Calculated properties

formula; space group; case; theory; remark; result
Σ61 (954)[-111] symmetric tilt grain boundary in fcc Al; -; -; PBEsol + Landauer transport; the same calculation in r2SCAN missed its lab check; "Sharvin-corrected specific resistance 0.305 fΩ m²; average electron reflection coefficient 31.2 %; Landauer conductance divided by cross-sectional area 1.026 ×10¹⁵ S/m²"
product complex of the vapor-phase ligand redistribution SiH2I2 + Al(CH3)3 → SiHI2CH3 + AlH(CH3)2; -; spin-zero state; ωB97M-V//ωB97X-D3(BJ); not checked against measurements; relative enthalpy at 298 K (vs. separated reactants) -46.2 kJ/mol
H_i defect in amorphous In-Zn oxide, cation ratio In:Zn = 1:5; -; number of atoms: 150, sample index: 4; HSE06; "a learned potential made the glass; not checked against measurements; the RPA puts such levels lower in energy"; "(+1/-1) transition level below the conduction band minimum (most stable site for each charge state, hydride only for charge -1) -0.90 eV; CTL (+1/-1) depth from the CBM, most stable site at each charge -0.78 eV"
rutile SnO2; -; vacancy–Si complex (Vac(Sn)–Si(Sn)), in the energetically most favorable arrangement on its migration route; PBEsol; "a rival form or path lies close; not checked against measurements"; "trace of the relaxation volume tensor for q = -4, EF at the VBM -4.0 Å3; trace of the relaxation volume tensor for q = -4, EF at the CBM -38.4 Å3"
the aqueous equilibrium [Sr(H2O)9]²⁺ + H2PO4⁻ ⇌ [Sr(H2PO4)(H2O)7]⁺ + 2 H2O; -; ligand, in any protonation state: phosphate; r2SCAN-D4/SMD//B3LYP-D4 with 12 explicit outer waters; "the same calculation in ωB97M-V/SMD missed its lab check; the method's mean absolute error on like measurements is 1.9 log units"; binding constant expressed as log10 K at 25 °C -0.8
orthorhombic TiSi2; Fddd; P interstitial defect (P(i)), most stable site, P takes a site of Si and pushes that atom out, P next to 4 Si and 4 Ti, host Si displaced off the lattice sites; r2SCAN; rough, from a coarse k-mesh; relaxation volume ΔV_rel 16.9 Å3
the reaction H2O* + O* → 2 OH* on Si-terminated TaSi2(10-12); -; -; harmonic transition-state theory on optB88-vdW//rev-vdW-DF2; "the same calculation in rev-vdW-DF2 missed its lab check on barriers; the surface itself rearranges"; "base-10 logarithm of the per-site forward rate constant in s⁻¹ at 200 °C and unit coverages 10.4; base-10 logarithm of the per-site forward rate constant in s⁻¹ at 300 °C and unit coverages 10.6; base-10 logarithm of the per-site forward rate constant in s⁻¹ at 400 °C and unit coverages 10.7"
RuCpEt(CO)2 adsorbed on Si(100)-(2×1), with one H on each dimer atom; -; undissociated, 0.85 molecules/nm²; r2SCAN+rVV10; -; "distortion energy of the surface on adsorption 0.01 eV; molecular deformation energy on adsorption 0.01 eV; interaction energy of adsorbate and substrate frozen in their adsorbed geometries -0.52 eV; ΔEc,nl on adsorption (nonlocal dispersion term) -0.42 eV"